First-principles data

[r2SCAN+rVV10] substrate-free HfO2 film with a thickness of 8 cation layers, cut parallel to the (110) plane of the polar Pca21 crystal, polar axis ∥ c, double-sided HCl adsorption at 1 per 36 Å² per face (remark: not checked against measurements; sensitive to the arrangement of H): abs. face-to-face vacuum-level offset = 0.00 eV, IE shift vs. bare film (from bulk Ev, avg. of both faces) = 1.86 eV
[LDA on r2SCAN+rVV10 geometries] a free-standing (112) film of 8 cation layers cut from tetragonal (P42/nmc) ZrO2, indexed on a 3.6 × 3.6 × 5.2 Å cell, with 2 H2O taken up on each face per 37 Å² cell (remark: not checked against measurements; it may have no barrier to the lower form; sensitive to the arrangement of H; only metastable): abs. face-to-face vacuum-level offset = 0.00 eV
[r2SCAN on r2SCAN+rVV10 geometries] slab model of the monoclinic Hf0.5Zr0.5O2 (-111) surface (P21/c, free-standing, 8 cation layers), Hf and Zr on alternating planes, each surface covered with 4 H2O per 44 Å² cell (remark: not checked against measurements; some molecules are loosely bound and turn easily; sensitive to the arrangement of H): abs. face-to-face vacuum-level offset = 0.05 eV
[PBEsol on r2SCAN+rVV10 geometries] 6-cation-layer rutile (P42/mnm) TiO2(101) slab in vacuum, 2×1 surface unit cell, area 50 Å², HF adsorbed on both sides, 2 on each (remark: not checked against measurements; sensitive to the arrangement of H): abs. face-to-face vacuum-level offset = 0.00 eV